r2SCAN+rVV10 with HSE06 band edges gives tetragonal bismuth oxychloride in P4/nmm, no. 129 a p type limit above valence band of 0.83 eV and a n type limit below conduction band of 0.21 eV.

DFT (r2SCAN) predicts that Ti6Ga2O(100) surface in Fm-3m, no. 225 (top layer Ti4O, then Ti2Ga2 and, on the other side, top layer Ti2Ga2, then Ti4O) has a mean surface energy of 1.94 J/m² and a mean tensile surface stress averaged over directions of 2.8 N/m.